DFT results

GGA-PBE gives RuRhAl2 in No. 10 (P4/mmm order) (remark: doubtful) a mean density of states in a window of roughly ±0.4 eV centred on E_F of 0.416 states/eV per atom.